Calculated properties

Compound; Symmetry; System; Method; Result
Cs2Pd2UTe4; C2/m; -; r²SCAN+rVV10; "minimum palladium–tellurium bond distance d_min 2.67 Å; minimum uranium–tellurium bond distance d_min 3.03 Å; minimum cesium–tellurium bond distance d_min 3.72 Å"
hexagonal ordered Ba₀.₅Ca₀.₅As; #187; -; r²SCAN+rVV10 shifted to the HSE06 gap; "ordinary refractive index at 589 nm 2.76; n (E ∥ c, λ = 589 nm) 4.40"
monoclinic Fe₂CrSe₄; #8; -; r2SCAN meta-GGA; "conduction-band effective mass along b 2.3 m_0; effective mass m_n* for electrons 6° away from the a axis 3.4 m_0; m_e* at 6° from the ab-plane normal 5.3 m_0"
tetragonal Y₂Pd₃CuSn₄; #115; 119Sn Mössbauer resonance; r2SCAN meta-GGA; average isomer shift relative to CaSnO₃ or SnO₂ 1.65 mm/s
triclinic C₆H₈N₂O₆; #2; -; r²SCAN+rVV10; "effective mass m_n* for electrons 17° away from the a axis 1.9 m_0; electron effective mass along a direction 9° from [11−1] 5.0 m_0; electron effective mass along a direction 25° from [011] 9.6 m_0"
tetragonal Ti₅FeSb₂; #140; -; r2SCAN meta-GGA; electronic density of states N(E_F) with SO coupling 0.92 per eV per atom
tetragonal La₃Si₆N₁₁; #100; -; r2SCAN meta-GGA; "mean Bader charge on lanthanum atoms 2.01 e; mean Bader charge on silicon atoms 3.18 e; mean Bader charge on nitrogen atoms -2.28 e"
orthorhombic Mn₃Ta₂Se₈; #55; -; r2SCAN meta-GGA; "stiffness matrix element C11 27.4 GPa; stiffness matrix element C12 12.8 GPa; stiffness matrix element C13 6.9 GPa; stiffness matrix element C22 44.7 GPa; stiffness matrix element C23 10.3 GPa; stiffness matrix element C33 125 GPa"